CrMnFeC (space group Pna21), (310) surface | r²SCAN | E_surf 2.32 J/m²
Al2B5 (space group P6/m) | r²SCAN | ρ 3.00 g/cc | energy relative to the most stable decomposition products 105 meV/atom | cohesive energy Ec 5.40 eV atom⁻¹ | electronic DOS g(EF) 0.12 per eV per atom
Nb3Ge5 (space group Immm) | r²SCAN | net magnetic moment μ 0.00 μB/atom
Pb2Ta2O7 (space group Cmc21), no spin | r²SCAN | ρ 9.47 g/cc | cohesive energy Ec 6.23 eV atom⁻¹